Computed values

Compound; Space group; System; Method; Remark; Result
CrB₃; R-3m; constrained to the ReB₃ lattice; SevenNet-0 (machine-learned potential); "doubtful: it relaxed to a cell whose proportions differ from the given one's by over 8%; without LO-TO splitting"; top zone-centre optical mode 952 1/cm
ZnMgGeSe₄; I-4; -; HSE; -; computed energy gap 2.89 eV